BL Nb3Br8 was studied in r²SCAN+rVV10 (remark: this method failed a lab check: normal stiffness), where its normal traction–separation stiffness equals 48.5 GPa/nm.

Within r²SCAN, substitutional Si on the Ge site at the TiGe2(010)/Ge(001) interface (1.24 x 10^14 cm^-2) (remark: the contact is strongly strained; an idealized interface; this method failed its lab check) is found to have an energy relative to the main interface site (Ge site, third atomic layer of TiGe2) of 0.03 eV and an energy at the Ge site in bulk TiGe2 relative to the main interface site of 0.02 eV.

Al3Sc(111) on HfSi2(101) (C49 structure) was studied in r²SCAN+rVV10, where its ideal work of separation equals 2.30 J m⁻², its interfacial work of adhesion (bounded above by 2γ of the metal) equals 2.30 J m⁻², its contact angle θ equals 58 degrees and its interface spacing equals 1.91 Å.

Within r²SCAN+rVV10, Cu(001) on ReB2(11−20) (rhenium diboride structure) is found to have an ideal work of separation of 4.07 J m⁻², an interfacial work of adhesion (bounded above by 2γ of the metal) of 4.04 J m⁻², a contact angle θ of 0 degrees and an interface spacing of 1.76 Å.

Within r²SCAN+rVV10 with HSE06 band edges, Os(0001) on C(110) (diamond structure) is found to have a Schottky barrier Φn of 4.09 eV.

LaPb3 on AlGaSb2(110) was studied in r²SCAN with HSE06 band edges (remark: this method failed its lab check), where its Schottky barrier Φn equals 0.59 eV and its Schottky barrier Φp equals 0.26 eV.

Within r²SCAN+rVV10 with HSE06 band edges, orthorhombic RuP2(010) with a fcc Ni(111) overlayer (remark: this method failed a lab check: a barrier's change between two metals on one substrate) is found to have a Schottky barrier Φn of 0.04 eV and a Schottky barrier Φp of 1.01 eV.

Within r²SCAN, crystalline TaWN2/a-HfO2 (remark: a learned potential made the glass) is found to have a vacuum work function of the separated metal slab of 4.657 eV and a W_sep (unrelaxed) of 1.973 J m⁻².

TiZn2 on ZnO(0001) was studied in r²SCAN, where its energy per unit interface area equals -0.83 J m⁻².

the Ta–ZnO(10-10) interface was studied in r²SCAN with HSE06 band edges (remark: this method failed its lab check), where its Schottky barrier Φn equals -0.15 eV and its Schottky barrier Φp equals 2.65 eV. In experiments on Ta on ZnO, the Schottky barrier for electrons is 0.3 eV (300 K, n-type, highest reported value).

Within a dielectric-dependent hybrid with spin–orbit coupling, the SrHfO3/La0.5Y0.5Sc0.5In0.5O3 heterojunction, coherently strained to (001)-oriented PrScO3 is found to have a VBM of SrHfO3 relative to La0.5Y0.5Sc0.5In0.5O3 of -0.563 eV, a calculated bandgap of SrHfO3 of 6.371 eV and a calculated bandgap of La0.5Y0.5Sc0.5In0.5O3 of 6.348 eV.

Within r²SCAN, an a-SiO2/largely crystalline HfO2 stack with a dipole layer of 75% Ga/25% Pr oxide (remark: a learned potential made the glass) is found to have a ΔVT of -0.034 V, a thickness added by the inserted layer of 2.235 Å and a ΔE per cation vs. crystalline oxide of 0.028 eV.

a γ′-Cu3Al(001)/orthorhombic SrCaSn(001) junction was studied in r²SCAN+rVV10, where its shortest interfacial contact distance equals 2.68 Å and its interfacial dipole shift equals 2.12 eV.

Co(0001) on AlF3(10−10) (rhombohedral trifluoride structure) was studied in r²SCAN+rVV10 with HSE06 band edges, where its Schottky barrier Φn equals 2.99 eV.

Within r²SCAN+rVV10 with HSE06 band edges, rhombohedral CuAlO2(01-12)/tetragonal Ba2ZnN2(001) is found to have a VBM of CuAlO2 relative to Ba2ZnN2 of -1.12 eV and a CBM of CuAlO2 relative to Ba2ZnN2 of 1.20 eV.

a monoclinic NbSb2(10-1)/trigonal HfSe2(0001) junction was studied in r²SCAN+rVV10, where its shortest interfacial contact distance equals 3.39 Å and its interfacial dipole shift equals -0.28 eV.

Within r²SCAN+rVV10 with HSE06 band edges, tetragonal Ba3In2O6(001) with a tetragonal Ti5Si4(001) overlayer (remark: this method failed a lab check: a barrier's change between two metals on one substrate) is found to have a Schottky barrier Φn of -0.40 eV and a Schottky barrier Φp of 2.52 eV.

Sb3Ta/a-Al2O3 was studied in r²SCAN with HSE06 band edges (remark: a learned potential made the glass; doubtful), where its Schottky barrier Φp equals 3.653 eV.

Within r²SCAN, BePd on AlGaN2(000-1) is found to have an energy per unit interface area of 0.33 J m⁻².

oxygen interstitial defect at the junction of C49-TiSi2(021) with silicon (110) (1.19 x 10^14 cm^-2) was studied in HSE (remark: another sort of site lies lower; an idealized interface; the same calculation in r2SCAN failed its lab check), where its dopant-induced shift of the electron Schottky barrier equals -0.04 eV.

Within r²SCAN+rVV10, a tetragonal MoO2(100)/B27-TiB(210) junction is found to have an ideal work of separation of 3.14 J m⁻², a shortest interfacial contact distance of 1.43 Å and a Φ(MoO2) − Φ(TiB) of 1.94 eV.

Fd-3m YRh2(110) on Ibam Ba2ZnBi2(011) was studied in r²SCAN+rVV10, where its shortest interfacial contact distance equals 2.50 Å and its interfacial dipole shift equals 0.74 eV.

Within r²SCAN+rVV10, a body-centered tetragonal In(101)/orthorhombic GeSe(100) junction is found to have a shortest interfacial contact distance of 3.07 Å and an interfacial dipole shift of -0.20 eV.

Within r²SCAN, boron replacing germanium or silicon at the interface of PtSi(110) on Si0.5Ge0.5(111) (0.63 x 10^14 cm^-2) (remark: the Fermi level reaches a band edge; an idealized interface; this method failed its lab check) is found to have a dopant-induced shift of the electron Schottky barrier of 0.00 eV.

Cu(001) on MgO(001) (rock salt structure) was studied in r²SCAN+rVV10 with HSE06 band edges, where its Schottky barrier Φn equals 3.59 eV.

a tetragonal TiAl(101)/perovskite GdScO3(110) junction was studied in r²SCAN+rVV10, where its shortest interfacial contact distance equals 1.90 Å and its interfacial dipole shift equals 1.37 eV.

Within r²SCAN+rVV10 with HSE06 band edges, hexagonal CdSe(10-10)/orthorhombic SiS2(110) is found to have a VBM of CdSe relative to SiS2 of 0.87 eV and a CBM of CdSe relative to SiS2 of -1.55 eV.

Within r²SCAN+rVV10 with HSE06 band edges, cubic GaP(110) with a hexagonal TaB2(10-11) overlayer (remark: this method failed a lab check: a barrier's change between two metals on one substrate) is found to have a Schottky barrier Φn of 1.01 eV and a Schottky barrier Φp of 1.21 eV.

Within a dielectric-dependent hybrid with spin–orbit coupling, the β-Al0.25In0.5Ga1.25O3/β-Ga2O3 heterojunction, coherently strained to (−201)-oriented β-Al0.5In0.25Ga1.25O3 is found to have a CBM of β-Ga2O3 relative to β-Al0.25In0.5Ga1.25O3 of -0.004 eV, a calculated bandgap of β-Al0.25In0.5Ga1.25O3 of 4.653 eV and a calculated bandgap of β-Ga2O3 of 4.977 eV.

a cubic CoGa(110)/cubic GaP(110) junction was studied in r²SCAN+rVV10, where its shortest interfacial contact distance equals 2.17 Å and its interfacial dipole shift equals 0.38 eV.

Within r²SCAN with hybrid band edges, amorphous Al0.7La0.3O1.5 on GaN (remark: a learned potential made the glass; this method failed a lab check: barrier for electrons) is found to have a CBM of Al0.7La0.3O1.5 relative to GaN of 2.44 eV.

Within r²SCAN+rVV10, I41/a BaMoO4(101) on P63/m Si3N4(11-20) is found to have an ideal work of separation of 2.18 J m⁻², a shortest interfacial contact distance of 1.63 Å and an interfacial dipole shift of -2.90 eV.